First-principles data

Formula, Case, Method, Remark, ¹⁷O quadrupole coupling C_Q (eQV_zz/h) [MHz]
amorphous InGaZnO4 (cooled at 270 K/ps), "O atom (bonded to 2 In and 1 Zn at 1.91 to 2.17 Å), defect-free, quenched sample 8", r²SCAN with semicore states, such values missed their lab check; a learned potential made the glass, -3.54